Computed values

* Ti4NbNi5Sn5 in R3m: r²SCAN states at the Fermi level per eV per atom of its element (Ti 3d) 0.39, states at the Fermi level per eV per atom of its element (Nb 4d) 1.04, states at the Fermi level per eV per atom of its element (Ni 3d) 0.26, states at the Fermi level per eV per atom of its element (Sn 5s) 0.003, states at the Fermi level per eV per atom of its element (Sn 5p) 0.10
* Y3IrPtAgIn3 in P-6: r²SCAN states at the Fermi level per eV per atom of its element (Y 4d) 0.81, states at the Fermi level per eV per atom of its element (Ir 5d) 0.41, states at the Fermi level per eV per atom of its element (Pt 5d) 0.18, states at the Fermi level per eV per atom of its element (Ag 4d) 0.050, states at the Fermi level per eV per atom of its element (In 5s) 0.032, states at the Fermi level per eV per atom of its element (In 5p) 0.61
* CaMn6AlGe5 in Cm: r²SCAN states at the Fermi level per eV per atom of its element (Ca 3d) 0.22, states at the Fermi level per eV per atom of its element (Mn 3d) 0.52, states at the Fermi level per eV per atom of its element (Al 3p) 0.24, states at the Fermi level per eV per atom of its element (Ge 4s) 0.020, states at the Fermi level per eV per atom of its element (Ge 4p) 0.22
* Y2FeC4 in Ibam: r²SCAN states at the Fermi level per eV per atom of its element (Y 4d) 0.023, states at the Fermi level per eV per atom of its element (Fe 3d) 0.065, states at the Fermi level per eV per atom of its element (C 2p) 0.015
* Y2HfIr4Ga3 in P-4m2: r²SCAN states at the Fermi level per eV per atom of its element (Y 4d) 0.48, states at the Fermi level per eV per atom of its element (Hf 5d) 0.52, states at the Fermi level per eV per atom of its element (Ir 5d) 0.30, states at the Fermi level per eV per atom of its element (Ga 4s) 0.051, states at the Fermi level per eV per atom of its element (Ga 4p) 0.32
* Sr2Rh3AuBi4 in P-4m2: r²SCAN+rVV10 states at the Fermi level per eV per atom of its element (Sr 4d) 0.42, states at the Fermi level per eV per atom of its element (Rh 4d) 0.80, states at the Fermi level per eV per atom of its element (Au 5d) 0.13, states at the Fermi level per eV per atom of its element (Bi 6s) 0.062, states at the Fermi level per eV per atom of its element (Bi 6p) 0.48
* NiPd2I6 in C2/m: r²SCAN+U+rVV10 states at the Fermi level per eV per atom of its element (Ni 3d) 0.029, states at the Fermi level per eV per atom of its element (Pd 4d) 0.080, states at the Fermi level per eV per atom of its element (I 5p) 0.088
* La2ZnIn in P4/mmm: r²SCAN states at the Fermi level per eV per atom of its element (La 5d) 1.05, states at the Fermi level per eV per atom of its element (La 4f) 0.11, states at the Fermi level per eV per atom of its element (Zn 3d) 0.014, states at the Fermi level per eV per atom of its element (In 5s) 0.038, states at the Fermi level per eV per atom of its element (In 5p) 0.58
* VMnRuPt in Pmmm: r²SCAN states at the Fermi level per eV per atom of its element (V 3d) 1.26, states at the Fermi level per eV per atom of its element (Mn 3d) 0.84, states at the Fermi level per eV per atom of its element (Ru 4d) 1.10, states at the Fermi level per eV per atom of its element (Pt 5d) 0.56
* MgRhAl4 in Pmma: r²SCAN states at the Fermi level per eV per atom of its element (Rh 4d) 0.23, states at the Fermi level per eV per atom of its element (Al 3p) 0.19
* Rh2IrAl in I4/mmm: r²SCAN states at the Fermi level per eV per atom of its element (Rh 4d) 0.44, states at the Fermi level per eV per atom of its element (Ir 5d) 0.61, states at the Fermi level per eV per atom of its element (Al 3p) 0.11
* Y2Fe2Si2C in C2/m: r²SCAN states at the Fermi level per eV per atom of its element (Y 4d) 0.32, states at the Fermi level per eV per atom of its element (Fe 3d) 0.53, states at the Fermi level per eV per atom of its element (Si 3p) 0.13, states at the Fermi level per eV per atom of its element (C 2p) 0.080
* δ-Ni2Al3 in P-3m1: r²SCAN states at the Fermi level per eV per atom of its element (Ni 3d) 0.23, states at the Fermi level per eV per atom of its element (Al 3p) 0.17
* ScNi2Ga2 in I4/mmm: r²SCAN states at the Fermi level per eV per atom of its element (Sc 3d) 0.93, states at the Fermi level per eV per atom of its element (Ni 3d) 0.51, states at the Fermi level per eV per atom of its element (Ga 4s) 0.032, states at the Fermi level per eV per atom of its element (Ga 4p) 0.46
* LaCuAuIn in F-43m: r²SCAN states at the Fermi level per eV per atom of its element (La 5d) 0.60, states at the Fermi level per eV per atom of its element (La 4f) 0.054, states at the Fermi level per eV per atom of its element (Cu 3d) 0.099, states at the Fermi level per eV per atom of its element (Au 5d) 0.067, states at the Fermi level per eV per atom of its element (In 5s) 0.016, states at the Fermi level per eV per atom of its element (In 5p) 0.50
* Ti2Nb5 in I4/mmm: r²SCAN states at the Fermi level per eV per atom of its element (Ti 3d) 1.33, states at the Fermi level per eV per atom of its element (Nb 4d) 1.14